First-principles data

HSE06 on r2SCAN geometries run on low-density non-crystalline InGaZnO4 (mass density 5.53 g/cm³), O atom (bonded to 2 In, 1 Ga and 1 Zn at 1.83 to 2.59 Å), melt-quench model no. 7, without defects (remark: such values missed their lab check; a learned potential made the glass; the sign means little, as η is near 1) finished: quadrupole coupling C_Q of ¹⁷O = -4.22 MHz